## the first transition state in the aqueous oxidation of the Si-Ge bond of SiH2(GeH3)-GeH3 (a cluster model of SiGe) by HO2⁻, 2 further explicit waters, etchant at 1 mol/L, multistep oxidation; at this point: Si-O forms
ωB97M-V/SMD//B3LYP-D4 results
Wiberg bond order between the central Si and the leaving Ge: 0.98
net atomic charge of the silicon centre from intrinsic atomic orbitals: 0.37 e
IAO charge q(Ge) of the leaving atom: 0.21 e
Wiberg bond index of the forming Si–O bond: 0.16

## initial intermediate in aqueous-phase Si–Ge bond breaking by OH⁻ in the SiH2(GeH3)–GeH3 cluster model of SiGe, 1 further explicit water, etchant at 1 mol/L, associative path; at this point: adduct
ωB97M-V/SMD//B3LYP-D4 results
Wiberg bond order between the central Si and the leaving Ge: 0.36
net atomic charge of the silicon centre from intrinsic atomic orbitals: 0.77 e
IAO charge q(Ge) of the leaving atom: -0.25 e
WBI(Si–O, new bond): 0.57